DFT results

| Compound | System | Method | Remark | Xe 3d5/2 binding energy shift relative to Xe bonded to 2 F in gas-phase XeF2 [eV] |
|---|---|---|---|---|
| Ge(100)-(2×1), with one OH and one H on each dimer, and every OH on the same side of the row | Xe atom (no bond to the surface) of reacted XeF2 (split into Xe (with no bond to the surface) and 2 × F (on Ge)), coverage 0.78 per nm² | PBEsol ΔSCF on r2SCAN+rVV10 geometries | not checked against measurements; other products may be lower | -4.44 |
| hydroxylated m-HfO2(001) slab with 7.6 bridge-bonded OH per nm² of surface | Xe atom (no bond to the surface) of reacted XeF2 (split into Xe (with no bond to the surface) and 2 × F (on Hf)), coverage 0.95 × 10¹⁴ cm⁻² | HSE06 ΔSCF on r2SCAN+rVV10 geometries | not checked against measurements; other products may be lower | -4.51 |